Calculated properties

When tantalum vanadium carbide (TaVC₂) in P6̄m2 is calculated with MS2, the density of states within about 0.2 eV of the Fermi energy is 0.561 states/eV per atom and the mean Fermi velocity ⟨vF⟩ is 4.491 10⁵ m/s.
When B2 YZn (+2% biaxial strain parallel to (001), zero out-of-plane strain) is calculated with AM05, the density of states within about 0.2 eV of the Fermi energy is 1.117 states/eV per atom, the mean Fermi velocity ⟨vF⟩ is 3.034 10⁵ m/s, the strain-induced change in total energy is 7.151 meV per atom and the avg. in-plane stress (+ = tension) is 2.829 GPa.
When B1 yttrium arsenide (biaxially strained by -4.5% in the (001) plane) is calculated with r2SCAN, the density of states within about 0.2 eV of the Fermi energy is 0.090 states/eV per atom, the unscreened plasma energy averaged over polarisation directions is 2.275 eV, the unscreened plasma frequency along c is 2.072 eV, the (ρλ)_avg over directions is 69.38 10⁻¹⁶ Ω m², the ρλ perpendicular to the c-axis is 64.59 10⁻¹⁶ Ω m² and the ρλ figure of merit for c-axis transport is 81.44 10⁻¹⁶ Ω m².
When MoRhAl₂ intermetallic in P4/mmm is calculated with r2SCAN, the density of states within about 0.2 eV of the Fermi energy is 0.532 states/eV per atom, the mean Fermi velocity ⟨vF⟩ is 6.096 10⁵ m/s, the Voigt–Reuss–Hill shear modulus is 100.9 GPa, the VRH Young's modulus is 257.9 GPa, the second-order elastic constant C11 is 349.7 GPa and the second-order elastic constant C12 is 82.47 GPa.
We ran PBEsol on tetragonal lanthanum dicarbide in I4/mmm (biaxially strained by -1% in the (001) plane) and found that its density of states within about 0.2 eV of the Fermi energy is 0.330 states/eV per atom, its mean Fermi velocity ⟨vF⟩ is 7.451 10⁵ m/s, its unscreened plasma energy averaged over polarisation directions is 5.848 eV, its free-carrier plasma energy in the ab plane is 5.481 eV, its unscreened plasma frequency along c is 6.518 eV and its (ρλ)_avg over directions is 12.03 10⁻¹⁶ Ω m².
When hafnium dichloride in Fm3̄m is calculated with PBEsol, the density of states within about 0.2 eV of the Fermi energy is 1.273 states/eV per atom and the mean Fermi velocity ⟨vF⟩ is 2.048 10⁵ m/s.
We ran PW91+SOC on cubic Laves phase SrAl₂ and found that its density of states within about 0.2 eV of the Fermi energy is 0.510 states/eV per atom.
When Hf₂CuAl intermetallic in Fm3̄m is calculated with r2SCAN+SOC (remark: doubtful), the density of states within about 0.2 eV of the Fermi energy is 0.353 states/eV per atom.